First-principles data

m-HfO₂ (111) slab in vacuum (P21/c, 8 cation layers), adsorbate density 4 H₂O/49 Å² on each face by r²SCAN+rVV10 (remark: not checked against measurements; sensitive to the arrangement of H) => abs(E_vac(top face) − E_vac(bottom face)) 0.00 eV, IE shift vs. bare film (from bulk Ev, avg. of both faces) -1.07 eV